Within rev-vdW-DF2, a neutral Hf vacancy (site 2 of 4) in Hf₄ZrSe₈Te₂ (P3m1, #156) (supercell size: 45 atoms) is found to have a DOS within ~0.4 eV of EF of 0.174 states/eV per atom.
The (112̄0) facet of KScSe₂ (R3m, #160) (film 13.8 angstroms in thickness) was studied in HSE12s, where its calculated direct gap Eg,dir equals 2.572 eV.
Within DFT-HSE06, TiSiO₄ (P6₃mc, #186) (remark: doubtful) is found to have a reciprocal of the direction-averaged inverse hole effective mass of 1.704 m0.
Within TM, Hf substituting for Nb in Mg₂ScNbO₆ (R3, #146) (1 out of 4) (remark: doubtful: it includes the strain energy of another functional's geometry) is found to have a ΔE_sub of 0.45 eV.
Within HSE12, the (001) facet of SrCu₂In₅ (C2/m, #12) (film 8.1 angstroms in thickness) (remark: doubtful: it includes the strain energy of another functional's geometry) is found to have an E_surf of 0.71 J m⁻².
Mn substituting for Ti (site 2 of 2) in D024 TiPd₃ (1 out of 12) was studied in r2SCAN+rVV10 (remark: doubtful: it includes the strain energy of another functional's geometry), where its ΔE_sub equals 0.42 eV.
A neutral O vacancy in Ba₃Bi₄O₁₂ (Im3̄, #204) (supercell size: 38 atoms) was studied in DFT-PBEsol, where its DOS within ~0.4 eV of EF equals 0.092 states/eV per atom.
The (112̄0) facet of In₅NP₃As (R3m, #160) (film 8.1 angstroms in thickness) was studied in DFT-r2SCAN, where its mean nearest-neighbour (NN) spacing equals 2.416 Å, its z_max − z_min of the slab's atomic positions equals 7.185 Å and its minimum distance between any two atoms equals 2.082 Å.
Within OFR2, a neutral Pt-on-Ru antisite defect (site 2 of 4) in Ti₂Ru₄PtAl₃ (R3m, #160) (supercell size: 30 atoms) is found to have a DOS within ~0.4 eV of EF of 0.232 states/eV per atom.
Within r2SCAN+SOC, the (010) facet of TiNb₂Mo₆ (P1̄, #2) (film 13.3 angstroms in thickness) is found to have a DOS within ~0.2 eV of EF of 0.779 states/eV per atom.
TiHfZrTaSe₈ (P2/m, #10) was studied in DFT (LDA) (remark: doubtful: it includes the strain energy of another functional's geometry), where its ΔEf equals -1.12 eV atom⁻¹.
Within DFT-HSE06, Pb substituting for Mg in MgC₂ (P4₂/mnm, #136) (1 out of 16) is found to have a ΔE_sub of 4.11 eV.
The (110) surface of α-ZrSi (Pnma) (8.3 Å film) was studied in r2SCAN+SOC, where its WF equals 3.93 eV.
Within DFT-HSE06, the (110) facet of Ta₃WMo (C2/m, #12) (film 8.6 angstroms in thickness) is found to have a WF of 4.27 eV.
fergusonite LuNbO4 (C2/c) was studied in DFT-r2SCAN, where its volume per atom equals 11.9 Å^3/atom.
Within DFT-PBEsol, Sn substituting for Mg in MgNiN (P4₂/mmc, #131) (1 out of 8) is found to have an a of 3.469 Å, a c of 6.074 Å, an average of the 4 shortest interatomic distances from the doping site of 2.444 Å and a change in cell volume per atom of 3.238 %.
Within PET-MAD-S 1.6 (machine-learned potential), MgZrPdAg (F4̄3m, #216) (remark: without LO-TO splitting) is found to have an ω_max(Γ) of 245 cm-1.
The (112̄0) facet of SrPdSb (P6̄m2, #187) (film 6.8 angstroms in thickness) was studied in HISS+SOC, where its WF equals 3.98 eV.
Within DFT-HSE06, the (010) facet of ScRhGe (Pnma, #62) (film 6.2 angstroms in thickness) (remark: doubtful: it includes the strain energy of another functional's geometry) is found to have an E_surf of 1.83 J m⁻².
Within DFT-PBEsol, Re substituting for Pt in A15 Cr₃Pt (Pm3̄n, #223) (doped with 12.5% rhenium) is found to have a DOS within ~0.4 eV of EF of 1.296 states/eV per atom.
Within DFT (LDA), the (112̄0) facet of Hf₄BiAsP₂ (P6̄m2, #187) (film 9.3 angstroms in thickness) is found to have a WF of 4.08 eV.
SrAu₂P (I4̄m2, #119) was studied in DFT-PBEsol, where its DOS within ~0.2 eV of EF equals 0.476 states/eV per atom and its average vF equals 4.052 10⁵ m/s.
Within optB88-vdW, a neutral Sr vacancy (site 2 of 4) in Sr₁₀Bi₄O₃ (I4/mmm, #139) (vs. pure elements, 34 atoms/cell) (remark: doubtful: it includes the strain energy of another functional's geometry) is found to have a formation energy of -0.43 eV.
AlGa5N5P (P1) was studied in DFT-PBEsol, where its volume per atom equals 12.5 Å^3/atom.
Within MACE-MPA-0 (machine-learned potential), Li substituting for Mg in Ba3Mg2Al7 (C2/m) (1 in 6) is found to have a ΔE_sub of -0.10 eV.
Within MACE-MPA-0 (machine-learned potential), Zn substituting for Al (12-fold site) in Ti₂Co₃Al₃ (P4mm, #99) (1 out of 12) is found to have a ΔE_sub of 0.43 eV.
Within DFT-r2SCAN, Au substituting for Zn (site 4 of 4) in ordered ZnS₀.₂₅Te₀.₇₅ (P3m1, #156) (1 out of 16) is found to have an a of 4.186 Å, a c of 13.88 Å, an average of the 4 shortest interatomic distances from the doping site of 2.681 Å and a change in cell volume per atom of 0.171 %.
A neutral Pt-on-Al antisite defect in PtCuAl₂ (Fm3̄m, #225) (supercell size: 32 atoms) was studied in DFT-HSE06, where its DOS within ~0.4 eV of EF equals 0.217 states/eV per atom.
Within SevenNet-0 (machine-learned potential), vanadium substituting for Ni in Ni₂In₃ (P3̄m1, #164) (1 out of 12) is found to have a ΔE_sub of 1.18 eV.
Within r2SCAN+rVV10, Ta₅TiFe₂ (P4̄m2, #115) (remark: doubtful: the cells may differ in a second way, such as a distortion that only some of them made, so their differences needn't come from the stated change) is found to have a ΔE_mix vs. Pm3̄n Ta₃Fe and Pm3̄n Ti₃Fe of -4.641 meV atom⁻¹.
A (101̄0)-oriented film of Rb₂NaRhBr₆ (ca. 13 Å thick, in the ordered crystal's own setting, outermost Rb sites occupied by K) was studied in DFT (LDA), where its VBM depth below vacuum equals 5.59 eV.
A neutral Ti-on-Nb antisite defect in TiHf₂NbC₄ (R3m, #160) (supercell size: 32 atoms) was studied in r2SCAN+SOC, where its DOS within ~0.4 eV of EF equals 0.201 states/eV per atom.